Computed values

Ta at the CSL interface of Rh(111) with two graphene layers, solute on the most compressed Rh site, 0.81 nm² per solute atom, 13:16 surface-cell match, 13.9° rotation, graphene strain -1.6% and -1.6% / r²SCAN+rVV10 (remark: not checked against measurements; an idealized interface, with no sites tried inside the graphene) / ΔE_seg (bulk Rh substitutional reference, negative = exothermic segregation) -0.45 eV
4H-SiC [P63mc], interstitial Ni, 4H polytype, charge +1, 1 unpaired electron / HSE06 (remark: rough, as its electronic state depends on the k-points) / distance between Ni and its nearest Si neighbour 2.22 Å / bond-stretching force constant k between Ni and its nearest Si neighbor 8.0 eV/Å² / d(Ni–Si) for the 2nd closest Si atom 2.23 Å / bond-stretching force constant between nickel and its 2nd closest silicon atom 7.3 eV/Å² / Ni–Si distance (3rd nearest Si atom) 2.24 Å / spring constant for stretching between nickel and the 3rd closest silicon atom 6.1 eV/Å²
SiHCl3 adsorbed on Ni/Si-terminated NiSi(111) precovered with 0.6 iPr-dad per nm², 1.54 nm² cell, iPr-dad: 1,4-diisopropyl-1,4-diazabutadiene / rev-vdW-DF2 (remark: this method missed its lab check on clean surfaces; the clean surface's cell may differ in width) / coverage-induced change in adsorption energy from the clean surface (positive if weaker) -0.11 eV
CH2-bridged OSG (SiCOH) with CH2 at 25% of the bridging sites (modeled as Si32C16O48H32), reaction Si-C + H2S → Si-SH + H-C of one molecule with one Si-C bond, scission of one 1.87 Å bond chosen for its low-lying transition state, with 2 O and 2 C around the attacked silicon and 2 H and 2 Si around the leaving carbon, whose other bonds lie 109°, 110° and 111° from it / transition-state theory on r²SCAN+rVV10 (remark: not checked against measurements; the glass is a bond-switching model; no tunnelling or back reaction) / log₁₀(k0/s⁻¹) at 25 °C, with the zero-point term absorbed into the prefactor k0 12.5 / log10 of the rate constant in s⁻¹ from the pre-reaction complex at 400 °C -5.9 / log10 of the reaction rate per bond in s⁻¹ at 400 °C, in equilibrium with the gas at 1 bar -8.6 / log₁₀(k0/s⁻¹) at 400 °C, with the zero-point term absorbed into the prefactor k0 12.2 / log10 of the rate constant in s⁻¹ from the pre-reaction complex at 900 °C 1.7 / log10 of the reaction rate per bond in s⁻¹ at 900 °C, in equilibrium with the gas at 1 bar -2.4
non-crystalline In-Ga oxide of metal composition In:Ga = 1:1, H atom (of a hydroxyl; nearest O at 0.994 and 1.69 Å; its O has Ga at 1.88 Å (which has 4 O), In at 2.12 Å (6 O)) at interstitial H (charge +1; as a hydroxyl; nearest metals Ga at 2.5 Å, In at 2.7 Å, In at 2.7 Å, Ga at 2.8 Å and In at 3.1 Å) / HSE06 on r²SCAN geometries (remark: such values missed their lab check, which had only other elements; a learned potential made the glass) / ²H quadrupolar coupling constant (C_Q) 0.203 MHz / ηQ 0.06
an extra V atom in amorphous Si3N4, charge +3, Fermi level at mid-gap, mean over cells' lowest sites / r2SCAN (remark: not checked against measurements; a learned potential made the glass; the guest binds to a flaw of the glass in some cells) / dissolution energy relative to bulk V 2.17 eV / solution energy referenced to the isolated V atom -2.48 eV
Si at the Σ13 (431)[-111] symmetric tilt grain boundary in fcc Cu, one solute atom per 0.98 nm² / RPBE (remark: only its sign in r2SCAN was checked against measurements) / Rice-Wang strengthening energy per solute atom (positive = strengthening, negative = embrittling), solute in its most stable site on either fracture surface 0.04 eV
added oxygen atom in amorphous Ni50Zr50, one cell, most stable site, distances to neighboring Zr atoms 2.09, 2.13, 2.13 and 2.14 Å, without ZPE correction / PBEsol on rescaled r²SCAN geometries (remark: not checked against measurements; a learned potential made the glass) / incorporation energy per atom at the most stable site (triplet O2 gas reference) -4.98 eV
(10-10) surface of AlN with one NH2 group bound to each outermost aluminum atom and one hydrogen atom to each outermost nitrogen atom, Al atom (in CH6AlN2; bonded to N and C, and to 2 N of the surface) of the adsorbed product of the step N-AlMe2* + N2H4 → N-AlMe(NHNH2)* + CH4 (earlier: AlMe3 monomer binds at N-H and loses Me as CH4), coverage 1.08 × 10¹⁴ cm⁻² / HSE06 ΔSCF on r²SCAN+rVV10 geometries (remark: its lab check passed, but had no case like this; the product may have lower forms) / binding energy offset of the aluminum 2p3/2 photoemission peak from the substrate's own peak -0.13 eV
reactant complex of the gas-phase protolysis MoCp2Cl2 + HI → MoCpCl2I + CpH, multiplicity: singlet / r²SCAN-D4//ωB97X-D3(BJ) (remark: not checked against measurements) / ΔH_298 with respect to the isolated reactants -37.2 kJ/mol
C-doped AlSb (F-43m, 5.4×10²⁰ cm⁻³, 3.12% of Sb sites substituted), neutral dopants in a periodic supercell, lattice constants fixed at the undoped r2SCAN+rVV10 values, without SOC / r2SCAN (remark: not checked against measurements) / depth of the Fermi level below the VBM (pristine host, same hole density, compensating jellium) 0.174 eV
the transition state of the gas-phase protolysis Pt(CH3)2CpCl + HCl → Pt(CH3)CpCl2 + CH4, singlet path, step 2 of 2 / ωB97X-D3(BJ) / Pt–C separation for the bond that undergoes scission in the reaction 2.79 Å / Pt-C Mayer bond order (bond broken by the reaction) 0.24 / H–Cl separation for the bond that undergoes scission in the reaction 2.47 Å / H-Cl Mayer bond order (bond broken by the reaction) 0.06 / Pt–Cl distance (bond formed in the reaction) 3.26 Å / Pt-Cl MBO (bond formed on reaction) 0.29
gaseous SiO, name: silicon monoxide / G0W0@ωB97X-D3(BJ)//ωB97X-D3(BJ) / electron binding energy of occupied level 1, numbered downward from the highest with degenerate levels taken together 11.6 eV / electron binding energy of occupied level 2, numbered downward from the highest with degenerate levels taken together 12.1 eV / electron binding energy of occupied level 3, numbered downward from the highest with degenerate levels taken together 15.1 eV
adsorbed BCl3 on clean NiO(100), molecular adsorption, coverage 0.73 nm⁻² / r²SCAN+rVV10 (remark: no Hubbard U) / shortest Cl(adsorbate)-Ni(surface) bond length 2.34 Å / shortest B(adsorbate)-O(surface) bond length 1.43 Å / largest change in boron-chlorine bond length on adsorption 0.182 Å
wurtzite ZnO [P6_3mc], copper replacing zinc complexed with sulfur replacing oxygen, charge +1, spin 1, about Cs symmetry, nucleus: Cu with 3 O at 1.88 to 1.90 Å and 1 S at 2.24 Å, part of the defect and with the most spin / HSE06 (remark: transition-metal guests' couplings missed their lab check; the orbital term is left out, and may be large) / ⁶³Cu anisotropic hyperfine constant b (A∥ = a + 2b) -47.6 MHz
encounter complex in the gas-phase protolytic reaction of PtCl2(CO)2 with H2O2 yielding Pt(OOH)Cl(CO)2 and HCl, multiplicity: singlet / PW6B95-D3(BJ)//ωB97X-D3(BJ) (remark: not checked against measurements) / ΔH_298 with respect to the isolated reactants -25.1 kJ/mol